{"compound": "ilmenite CdSnO3", "space_group": "R-3", "system": "+1.5% uniaxial strain along [11-20], other dimensions held", "method": "PBEsol", "computed direct band gap [eV]": 1.091, "observed": "unstrained CdSnO3 (ilmenite, R-3): band gap 3.07 eV"}